First-principles data

| Formula | Functional | Remark | Result |
|---|---|---|---|
| P21/c Sr2B2O5(001) on Pm-3m LaAlO3(110) | r2SCAN+rVV10 | - | separation work 1.39 J/m^2; minimum distance across the interface d_min 2.41 Å; interface dipole barrier -1.65 eV |
| Re contact on BP(110) | r2SCAN meta-GGA | - | interfacial energy 1.86 J/m^2 |
| film of orthorhombic AlGaN₂(010) on cubic ZrN(100) | r2SCAN+rVV10 | an idealized interface; this method failed its lab check | high-frequency (clamped-ion) inverse interface capacitance -1.1 m²/F; clamped-ion equivalent oxide thickness change ΔEOT -0.4 Å |
| Ni(111) on SnO(001) (litharge structure) | r2SCAN+rVV10 | this method failed its lab check | ideal work of separation (W_sep) 1.81 J/m^2; adhesion energy Wad (capped at twice the metal's surface energy) 1.81 J/m^2; contact angle θ 106 deg |
| cubic InP(110) on a SnSe(100) (Pnma) substrate | r2SCAN+rVV10 with HSE06 band edges | - | valence band offset of InP with respect to SnSe -0.22 eV; conduction band offset of InP with respect to SnSe 0.18 eV |
| cubic BP(110) on a cubic Y₂O₃(110) substrate | r2SCAN+rVV10 with HSE06 band edges | - | valence band offset of BP with respect to Y₂O₃ 2.81 eV; conduction band offset of BP with respect to Y₂O₃ -0.92 eV |
| film of cubic Rb₂O(111) on cubic SiC₂N₄(111) | r2SCAN+rVV10 | - | minimum distance across the interface d_min 1.58 Å |
| Lu₃Au on a-HfO₂ | r2SCAN meta-GGA | a learned potential made the glass; this method failed a lab check: effective work function on HfO₂ | effective work function of the metal on the dielectric 3.320 eV |